Calculated properties

Q: What does rVV10 give for C4Se6 in P21/c (remark: doubtful)?
A: The electron effective mass m* is 1.37 m_e.

Q: What does r²SCAN give for ε-Bi2O3 in Pccn, #56?
A: The electron effective mass m* is 0.60 m_e.

Q: What does optPBE-vdW give for Al4In2As3P3 in P3m1, #156 (biaxial ε∥ = +0.75%, (0001) plane) (remark: doubtful)?
A: The electron effective mass m* is 0.36 m_e.

Task: estimate the HISS result for PbGe3Se2Te2 in Fmm2 (on the lattice of Sn3PbSe2Te2) (remark: doubtful).
Answer: electron effective mass m* 0.44 m_e

Task: estimate the WC result for Ge3SeTe2 in P3m1, #156.
Answer: electron effective mass m* 0.27 m_e

Q: What does r²SCAN give for CuAu-ordered In0.5Al0.5As (under 2 GPa)?
A: The electron effective mass m* is 0.10 m_e.

Task: estimate the GGA-PBEsol result for CdK2Rb2P2 in R-3m, #166.
Answer: electron effective mass m* 0.26 m_e

Q: What does GGA-PBEsol give for ZnLi2SiTe4 in P1, #1 (remark: doubtful)?
A: The electron effective mass m* is 0.51 m_e.

Q: What does HSE06+D3 give for C13H12Cl2N2OZn in P-1, #2 (under 2 GPa)?
A: The electron effective mass m* is 4.59 m_e.

Task: estimate the MS0 result for YBr3 in P6_3/m, #176 (at the lattice parameters of CeBr3).
Answer: electron effective mass m* 1.56 m_e

Task: estimate the LDA result for HfO3 in Cmcm, #63.
Answer: electron effective mass m* 0.98 m_e

Q: What does r²SCAN give for AgMg2Br5 in Cmcm, #63?
A: The electron effective mass m* is 0.35 m_e.